We ran DFT (r2SCAN) on CuGa2PN4 (space group Pmn21) and found that its bulk modulus B is 205 GPa.